First-principles data

monoclinic ZrO₂, Nb(Zr)-Hᵢ, charge -1, spin 1/2, about C1 symmetry, nucleus: Nb with 1 H at 1.77 Å and 7 O at 2.08 to 2.34 Å, part of the defect and with the most spin | PBEsol on HSE06 geometries (remark: transition-metal guests' couplings missed their lab check; the orbital term is left out, and may be large) | anisotropic hyperfine constant b of ⁹³Nb (A∥ = a + 2b): -85.0 MHz
a free-standing (100) film of 6 cation layers cut from body-centred tetragonal (P42/mnm) ZnO, indexed on a 5.5 × 5.5 × 3.3 Å cell, 2×1 cell, with 2 H2O taken up on each face per 36 Å² cell | LDA on r2SCAN+rVV10 geometries (remark: the same calculation in r2SCAN+rVV10 missed its lab check) | γ_surf (mean of both faces, relative to the crystal and free H2O at 0 K): -0.33 J m⁻² | average adsorption energy E_ads per H₂O molecule, referenced to the clean slab (negative if favourable): -1.232 eV